According to HISS+SOC, a (100) film of AgZn2GaS4 (about 11 Å thick ({110} on the underlying tetragonal axes)) has an IP of 7.29 eV. According to DFT-r2SCAN, Rh₂Cu₂Zn₃ (No. 166) has a volume per atom of 12.9 Å³/atom. At the DFT-PBEsol level, the V_S⁰ defect (site 2 of 3) in Cd₆S₅Se (No. 5) (relative to the pure elements, supercell of 36 atoms) (remark: doubtful: it relaxed to a cell whose proportions differ from the given one's by over 8%) shows a defect formation energy of 2.66 eV. At the DFT (LDA) level, the Pb_Si defect (site 8 of 10) in SnGeSi₁₀ (No. 25) (substituted fraction x = 1/20) (remark: doubtful: it includes the strain energy of another functional's geometry) shows a substitution energy of 0.92 eV. At the HSEsol level, a (11-20) film of SrCu (about 8 Å thick, with Au for the outermost Cu) shows a calculated E_gap of 0.00 eV. According to DFT-HSE06, BeAg₂SiSe₄ (No. 82) has a calculated E_gap of 2.50 eV. At the DFT-r2SCAN level, the (0 0 1) surface of HfCoSi₂ (No. 63) (d_slab = 5.8 Å) shows a calculated E_gap of 0.00 eV. According to r2SCAN+rVV10, the (0 1 0) surface of HfPtSi₂ (No. 31) (d_slab = 11.4 Å) (remark: doubtful) has a density of states within about 0.2 eV of the Fermi energy of 0.295 states/eV per atom. At the DFT (LDA) level, K2CdSnS4 (I-42m) (remark: doubtful: it includes the strain energy of another functional's geometry) shows a formation energy of -0.93 eV atom⁻¹. According to DFT-r2SCAN, Ru substituting for Co (9-fold site) in Co5Sn7 (I4mm) (1 in 15) has a density of states within about 0.4 eV of the Fermi energy of 0.591 states/eV per atom. According to HISS, Hf3Zr3P2As2 (Cm) has a calculated E_gap of 0.00 eV. According to DFT-r2SCAN, the (0 1 0) surface of YAgSnTe₃ (No. 11) (d_slab = 8.5 Å) has an electron affinity of 4.16 eV.